DFT results

DFT (PBE) gives CdSnSiGeO7 (P1) (+2% biaxial strain in the (001) plane) an atomic volume of 13 A^3/atom.
DFT (PBEsol) predicts that CuZrWO6 (P42nm) (+2% isotropic strain within the (110) plane) has an atomic volume of 12 A^3/atom.